First-principles data

monoclinic In4AsP3 [Cm]; GFN1-xTB (tight binding); K_0 64 GPa
hexagonal Ir2B3 [P63/mmc]; PBEsol; ρ(300 K) 44.1 uOhm cm